Ba2Au4Sn3Ge in P-4m2 / DFT-r2SCAN / imaginary part of the interband dielectric function at 3 eV: 10 / imaginary part of the interband dielectric function at 5 eV: 6.5
Ca2Ga2Si in C2/m, monoclinic / DFT-r2SCAN / reflectivity (450 nm): 47 % / reflectivity (550 nm): 49 % / reflectivity (633 nm): 46 % / reflectivity (650 nm): 46 %